Calculated properties

1. MoTiN₂ in Pnma, No. 62: DFT-r2SCAN net magnetic moment μ 0.00 μB/atom
2. CsIn3O5 in Pnma: DFT-r2SCAN net magnetic moment μ 0.00 μB/atom